Computed values

The (010) facet of scrutinyite (PbO2) was studied in r2SCAN+rVV10, where its γ_surf equals 1.2 J/m². Within r2SCAN, RhNd2Ge6 (No. 38) (remark: 4f moments left out) is found to have a total magnetic moment per atom of 0.0 Bohr magnetons per atom.